CdZnTe2 (P-4m2, no. 115); PBEsol; Hill-averaged shear modulus G_H 17.99 GPa; E_VRH 47.67 GPa; elastic stiffness c11 73.53 GPa; elastic stiffness c12 24.09 GPa; elastic stiffness c13 37.92 GPa
LiYS2 (R-3m); PBEsol; Hill-averaged shear modulus G_H 32.84 GPa; E_VRH 81.54 GPa; elastic stiffness c11 120.1 GPa; elastic stiffness c12 33.02 GPa; elastic stiffness c13 25.38 GPa
cubic NiP2 (Pa-3, no. 205); PET-OMAD-S (machine-learned potential); Hill-averaged shear modulus G_H 83.82 GPa; E_VRH 215.1 GPa; elastic stiffness c11 315.7 GPa; elastic stiffness c12 90.07 GPa; elastic stiffness c44 68.61 GPa; polycrystalline Poisson's ratio ν (Hill average) 0.283
RuCu (P-6m2, no. 187); PET-OMAD-S (machine-learned potential); Hill-averaged shear modulus G_H 72.18 GPa; E_VRH 195.7 GPa; elastic stiffness c11 342.2 GPa; elastic stiffness c12 235.5 GPa; elastic stiffness c13 134.0 GPa; elastic stiffness c33 355.9 GPa
SnSi3 (P-4m2); PBEsol; Hill-averaged shear modulus G_H 46.05 GPa; E_VRH 115.0 GPa; elastic stiffness c11 143.8 GPa; elastic stiffness c12 30.91 GPa; elastic stiffness c13 53.26 GPa; elastic stiffness c33 122.6 GPa
Al3GaP4 (P-43m); PET-OMAD-S (machine-learned potential); Hill-averaged shear modulus G_H 43.29 GPa; E_VRH 110.4 GPa; Γ-point frequency of the computational cell's topmost phonon branch 429.6 cm^-1; mixing energy relative to GaP and AlP in the F-43m structure 2.882 meV atom⁻¹; polycrystalline Poisson's ratio ν (Hill average) 0.275; empirical Vickers hardness estimate 6.537 GPa
rock salt CaSe, [001] axis strained uniaxially by +3%; PBEsol; Hill-averaged shear modulus G_H 33.23 GPa; E_VRH 80.85 GPa; elastic strain energy 6.721 meV atom⁻¹; uniaxial stress (tension positive) 2.863 GPa; polycrystalline Poisson's ratio ν (Hill average) 0.217
B2 PdCa; PET-OMAD-S (machine-learned potential); Hill-averaged shear modulus G_H 18.71 GPa; E_VRH 50.82 GPa; elastic stiffness c11 72.58 GPa; elastic stiffness c12 53.20 GPa; elastic stiffness c44 29.01 GPa; polycrystalline Poisson's ratio ν (Hill average) 0.358
half-Heusler YNiSb; PBEsol; Hill-averaged shear modulus G_H 61.91 GPa; E_VRH 154.2 GPa; elastic stiffness c11 207.4 GPa; elastic stiffness c12 47.79 GPa; elastic stiffness c44 52.20 GPa
Al3N2P (Imm2, no. 44); PET-OMAD-S (machine-learned potential); Hill-averaged shear modulus G_H 83.24 GPa; E_VRH 209.0 GPa; polycrystalline Poisson's ratio ν (Hill average) 0.255; empirical Vickers hardness estimate 12.57 GPa; longitudinal sound velocity v_l (polycrystalline) 9.250 km s⁻¹; isotropic aggregate V_S 5.302 km s⁻¹
ZnHg3Se4 (P-43m, no. 215); PET-OMAD-S (machine-learned potential); Hill-averaged shear modulus G_H 17.07 GPa; E_VRH 46.30 GPa; Γ-point frequency of the computational cell's topmost phonon branch 193.1 cm^-1; mixing energy relative to ZnSe and HgSe in the F-43m structure 9.475 meV atom⁻¹; polycrystalline Poisson's ratio ν (Hill average) 0.356; longitudinal sound velocity v_l (polycrystalline) 3.183 km s⁻¹
MgZnO2 (P-6m2, no. 187), [1-100] axis strained uniaxially by -1%; PBEsol; Hill-averaged shear modulus G_H 51.54 GPa; E_VRH 138.2 GPa; elastic strain energy 0.390 meV atom⁻¹; uniaxial stress (tension positive) -0.890 GPa; polycrystalline Poisson's ratio ν (Hill average) 0.341